C8H6Br2Cl2CuN4(001) surface (P2_1/c, monoclinic), top layer H (out of NH), then C, N (out of NH), H, C, C, Cl, NBr, C, CuH2, C, NBr, Cl, C, C, H, NH, C, C, NH and H, from the bulk band edges | HSE06 | electron affinity: 3.43 eV
Cs2Ni(NO3)4(010) surface (P-1, triclinic), top layer O (out of 3 O), then N, 2 O (out of 3 O) and O, from the bulk band edges | HSE06 | electron affinity: 2.82 eV
magnesium sesquicarbide(010) surface (C2/m, monoclinic), top layer Mg2C3, then Mg2C3, from the bulk band edges | HSE06 | electron affinity: 2.19 eV
paraelectric SBT(101) surface (I4/mmm, tetragonal), top layer a half-occupied layer of O, then Sr, from the bulk band edges | HSE06 | electron affinity: 2.03 eV [experiment: SrBi2Ta2O9 (Cmc21): electron affinity 3.4 eV (film, XPS)]
Ba2SrTeO6 (C2/m), (11-1) surface, ending in O over 2 Ba, from the bulk band edges | HSE06 | electron affinity: -0.08 eV
BaRh2(P2O7)2(001) surface (P-1, triclinic), top layer O, then O, from the bulk band edges | r2SCAN | electron affinity: 6.03 eV
BaY2Si2O7F2(001) surface (P-1, triclinic), top layer Y, then F, from the bulk band edges | HSE06 | electron affinity: 0.07 eV
C20H26MnN4O12S2 (P-1), (1-10) surface, ending in H2O (out of CH2O) over 2 O (out of HO2), 2 H, H, 2 H (out of CH2), H (out of H2N), C3O (out of C4O), CS, MnC2H3N2O4 (out of MnC2H4N2O4) and CS, from the bulk band edges | r²SCAN+rVV10 | electron affinity: 4.17 eV
RbInS2 (C2/c), (111) surface, ending in In over 2 Rb, from the bulk band edges | HSE06 | electron affinity: 2.05 eV
Hg5O4Cl2(110) surface (Ibam, orthorhombic), top layer Cl, then a half-occupied layer of Hg, 2 O, Hg and Hg3O2, from the bulk band edges | r2SCAN | electron affinity: 6.75 eV
KNH2SO3 (Pbcm), (010) surface, ending in 2 O over 2 H, from the bulk band edges | r2SCAN | electron affinity: 1.45 eV
nickel(II) hexafluoroantimonate(11-1) surface (P-1, triclinic), top layer 2 F, then 4 F, from the bulk band edges | HSE06 | electron affinity: 5.23 eV